Computed values

A defect pair of interstitial hydrogen and aluminum incorporated on the titanium sublattice in rutile TiO2 (charge +1, spin 1/2, about C1 symmetry, nucleus: O with 2 Ti at 1.86 to 2.06 Å and 1 Al at 1.90 Å, 2.66 Å from the atom with the most spin) was studied in HSE06, where its ¹⁷O A_iso equals -6.64 MHz, its uniaxial hyperfine constant b of the oxygen-17 nucleus (A∥ = a + 2b) equals -5.19 MHz, its oxygen-17 quadrupole coupling constant (QCC) equals -2.05 MHz, its η_EFG equals 0.81, its Voronoi spin population of the atom equals 0.029 electrons and its l = 0 projected spin population in the atom's PAW sphere equals 0.001 electrons. An ordered substitutional alloy with Ga occupying 1/16 of the W sites in W [Im-3m, #229] (W15Ga cell in Pm-3m, no net charge, uniaxial-stress tension in [100], other stress components zero) was studied in RPBE, where its true stress at 1% tensile strain equals 3.35 GPa, its true stress at 2.5% tensile strain equals 7.90 GPa, its true stress at 5% tensile strain equals 14.3 GPa, its true stress at 7.5% tensile strain equals 18.7 GPa, its true stress at 10% tensile strain equals 21.0 GPa and its true stress at 12.5% tensile strain equals 21.9 GPa. the reaction Mo((CH3)3CN)2(N(CH3)2)2* → Mo(CH3C(CH2)(CH3)N)((CH3)3CN)(N(CH3)2)2* + H* on Si-terminated tetragonal MoSi2(112) precovered with 4.8 H per nm² (1.65 nm² cell) was studied in optB88-vdW//rev-vdW-DF2 (remark: the same calculation in rev-vdW-DF2 missed its lab check on clean surfaces' barriers), where its transition-state energy relative to the adsorbed reactant equals 1.93 eV and its transition-state energy relative to the gas-phase reactant equals -1.05 eV. Within r2SCAN+rVV10, a surface Pt atom (bonded to 9 Pt, and to N of the adsorbate; 0.2 Å above the adsorbate-free surface's top heavy atom; one of 2 alike) beside the adsorbed product of the step SiMe3* → SiMe2* + Me* (earlier: SiMe3(NMe2) dissociates at its bond to NMe2) on bare Pt(111) (coverage 0.94 per nm²) (remark: the program warned about the relaxation's electronic state; the product may have lower forms) is found to have a min. Pt-Pt bond distance of 2.75 Å, a longest Pt-Pt bond distance of 2.98 Å and a distance from surface Pt to the bonded N atom of the adsorbate of 2.13 Å. Within rev-vdW-DF2, the reaction CH3OH* → CH3O* + H* on Ru(0001) precovered with 2.0 CH2CHCHCH2 per nm² (1.02 nm² cell) (remark: this method missed its lab check on clean surfaces' barriers; any barrier to entering the layer is left out) is found to have a transition-state energy relative to the gas-phase reactant of -0.04 eV. An H atom (neighbours Zn at 1.77 Å (which has 3 O), In at 1.93 Å (4 O); nearest O at 2.65 and 2.70 Å) at an O vacancy holding one H (charge 0; as H on metal; the missing O was bonded to 2 In and 2 Zn; nearest metals In at 2.0 Å, Zn at 2.1 Å, In at 2.2 Å, Zn at 2.2 Å and Zn at 3.5 Å) in a-In–Ga–Zn–O with cation ratio In:Ga:Zn = 1:1:2 was studied in HSE06 on r2SCAN geometries (remark: a learned potential made the glass; this form is never the stable one in HSE06), where its site-projected s spin magnetisation (PAW sphere) equals 0.025 electrons. The metal atom (of those within 4 Å) whose 1s level changes most at interstitial H (charge +1) in amorphous In-Zn oxide (In:Zn = 1:2) was studied in LAK on r2SCAN geometries (remark: such values missed their lab check; a learned potential made the glass; some sites aren't minima in HSE06; some sites include a lasting rearrangement of the glass), where its average magnitude of C_Q(⁶⁷Zn) over 21 such Zn sites equals 23.6 MHz, its ⁶⁷Zn C_Q magnitude (min of 21 Zn sites) equals 8.7 MHz, its greatest magnitude of C_Q = e²qQ/h for ⁶⁷Zn among 21 sites where the species is Zn equals 52.6 MHz, its 1σ spread in the magnitude of C_Q(⁶⁷Zn) across 21 Zn sites equals 10.0 MHz, its size of the quadrupole coupling C_Q of ⁶⁷Zn, mean over the 17 sites where it's bonded to 4 O equals 22.2 MHz and its size of the quadrupole coupling C_Q of ⁶⁷Zn, mean over the 3 sites where it's bonded to 5 O equals 22.3 MHz. Within r2SCAN, B(i) migration in VSi2 [P6222, #180] (at the top of the highest barrier on the 3D diffusion pathway, 3 Si and 3 V neighboring B) is found to have a lower vibrational energy ħω of B perpendicular to the migration path (host atoms fixed) of 43 meV and a vibrational quantum of B for the higher of two modes orthogonal to the reaction coordinate (rigid host) of 132 meV. Within LAK on r2SCAN geometries, a Ga atom (bonded to 4 O; 3.26 Å from the defect) at an O vacancy holding one H (charge +1; as H on metal; the missing O was bonded to 4 In; nearest metals In at 2.0 Å, In at 2.2 Å, In at 2.2 Å, In at 2.3 Å and Ga at 3.3 Å) in a-In–Ga–Zn–O with cation ratio In:Ga:Zn = 3:2:1 (remark: such values missed their lab check; a learned potential made the glass) is found to have a ⁷¹Ga quadrupolar coupling constant C_Q of -18.7 MHz. a polar o-phase (Pca21) Hf0.5Zr0.5O2 (111) layer between two grounded Rh (111) contacts (6 cation planes thick, ordered alloy, fcc Rh strained to fit the film, abrupt single-domain model, polarization counted from cubic fluorite, with 1/2 N added for each outermost cation at its top interface, polarized away from the top interface) was studied in PBEsol with a finer k-mesh on r2SCAN+rVV10 geometries (remark: the same calculation in HSE06 missed its lab check), where its conduction-band offset from the electrode Fermi level (P away from the interface) equals 2.35 eV, its electron barrier height for polarization directed toward the interface equals 1.91 eV, its p-type SBH (polarization away from the interface) equals 1.68 eV and its p-type SBH (polarization into the interface) equals 2.11 eV. Within r2SCAN, the 11 O atoms (those within 4 Å of the defect) at an O vacancy (charge 0; the missing O was bonded to 1 Ga and 3 Zn; nearest metals Zn at 1.4 Å, Zn at 1.8 Å, Zn at 1.8 Å, Ga at 3.2 Å and Zn at 3.2 Å) in amorphous Ga-Zn oxide (Ga:Zn = 1:2) (remark: not checked against measurements; a learned potential made the glass; includes a lasting rearrangement of the glass) is found to have an initial-state contribution to the mean oxygen 1s binding-energy shift from the same atoms in the absence of the defect of 0.09 eV. Within r2SCAN+rVV10, the reaction B-O + HBr → B-Br + H-O of one molecule with one B-O bond in B- and P-doped silica glass with B:P:Si = 3:2:14 (simulated as Si28B6P4O75) (one 1.38 Å B–O bond chosen for a low transition state, attacked B bonded to 3 O, leaving O bonded to 1 B and 1 Si at 127° to the bond, at the transition state) (remark: the glass is a bond-switching model) is found to have an imaginary frequency (rest of the glass fixed) of 295 cm-1, a r(B_attacked–O_leaving) of 1.55 Å, a distance between the attacked B and the Br of the molecule of 2.51 Å, a distance of the transferred hydrogen atom from the molecule's bromine atom of 1.90 Å and an O(leaving)–H(transferred) distance of 1.08 Å. Within TASK, gallium on the arsenic site near the Al2O3/In0.5Ga0.5As(110) interface (d = 3.1 Å from interface 1 on the In0.5Ga0.5As side, upper In0.5Ga0.5As (110) face contacting Al2O3, 2×Ga + 2×In coordination) (remark: one site in one model; the same calculation in HSE06 missed its lab check) is found to have a defect effective U parameter centered on charge state +1 of 0.02 eV, a defect effective U parameter centered on charge state 0 of 0.98 eV and a defect effective U parameter centered on charge state -1 of -0.05 eV. gaseous Fe(PF3)2 (name: bis(trifluorophosphine)iron) was studied in binary-encounter-Bethe (BEB) theory on G0W0 levels//ωB97X-D3(BJ) (remark: not checked against measurements), where its maximum total EI cross section equals 17.2 Å² and its electron impact energy at maximum σ_ion equals 108 eV. Vanadium incorporated on the carbon sublattice in 4H-SiC (site 2a, first coordination shell 4 × Si, average site–Si distance 1.89 Å) was studied in HSE06, where its shortest V–C bond length, q = 0 equals 2.18 Å and its Δr(V) from the lattice site, q = 0 equals 1.26 Å. Within RPBE at r2SCAN's lattice, La on Zr's site next to interstitial H in HfZrO4 [Pc] (polar orthorhombic phase, Hf and Zr in alternate (001) planes, charge 0, C1 symmetry) is found to have a length of the defect's H-O bond of 0.978 Å and a H···A distance (A = nearest acceptor faced by the defect H, here O) of 1.901 Å.